{"compound": "XeF2 on the bare aluminum (111) surface", "system": "coverage 0.91 per nm², reacted: split into Xe (unbound) and 2 × F (on Al), 2 Xe-F bonds opened", "method": "vdW-DF2", "shortest bond from adsorbate F to surface Al [Å]": 1.70}